First-principles data

rhombohedral BPPt6Sr2 (R-3m); r2SCAN meta-GGA; unscreened Drude plasma energy 3.24 eV; lowest volume plasmon energy E_p 12.39 eV; plasmonic FOM (−Re ε/Im ε) at 633 nm 0.18; absorptance averaged over the solar spectrum in the opaque limit 41 %; fraction of daylight transmitted by a 10-nm-thick film 28 %; hyperbolic spectral bandwidth Δ(ħω) 0.00 eV
tetragonal SrC2 (I4/mmm); HSE06 hybrid DFT; theoretical E_gap 2.95 eV